Calculations on Eu8Bi4H2O (space group I4/mmm) with r2SCAN+rVV10 yield a theoretical density of 8.42 g/cm3, an energy relative to the most stable decomposition products of 5 meV per atom, an atomization energy per atom of 3.79 eV atom⁻¹ and a density of states at the Fermi energy of 0.25 per eV per atom. With DFT-r2SCAN, we obtain for tetragonal NbCo2Rh5 intermetallic (space group #123) (remark: the magnetic order is undecided) a net magnetic moment μ of 0.74 μ_B/atom.